First-principles data

G0W0@r2SCAN predicts that NaAg3Ti2Se6 (P31m) has an electron lifetime τ(Ec + 15 eV) from G_0W_0 of 0.48 fs.